DFT results

formula, space group, case, method, electron effective mass m* [m_e]
ordered ZnGa0.5Al1.5O4, "Cm, monoclinic", under uniaxial strain of +2% in the [010] direction, GGA-PBEsol, 0.30